LAK predicts that KLiMgTe2 (space group P3m1) has a volume per atom of 32.2 A^3/atom. PBEsol gives W3Ge (space group Pm-3n) (on the lattice of Cr3Ge) (remark: without LO-TO splitting) an ω_max(Γ) of 417 cm-1. PBEsol gives Pb5SnTe6 (space group C2/m) (remark: doubtful) an electron effective mass m* of 0.12 m_e. PBEsol predicts that Cs2ZnF4 (space group I4/mmm) (remark: without LO-TO splitting) has an ω_max(Γ) of 377 cm-1. HSE06+D3 predicts that BiTeF (space group P3m1) (uniaxial strain ∥ [11-20]: +1.6%) has a calculated direct band gap of 1.742 eV, a strain energy of 1.096 meV per atom and a longitudinal stress in uniaxial tension (+) or compression (−) of 0.960 GPa. HSE06 predicts that Mg4NbO5 (space group I4/m) has a ΔE_f of -2.28 eV per atom. PET-OMAD-S (machine-learned potential) gives Ir4Bi4Se3S (space group R3) a lowest zone-center optical phonon frequency (negative if imaginary) of 73.93 cm-1. rev-vdW-DF2 predicts that LuY4 (space group I4/m) has a volume per atom of 30.7 A^3/atom.